DFT results

r2SCAN+U run on Pu₃HgK₂O₁₂ (P1̄) finished: saturation magnetization = 0.074 T
DFT (r2SCAN) run on Yb4Ni13C4 (Cmmm) finished: magnetic moment = 0.00 Bohr magnetons per atom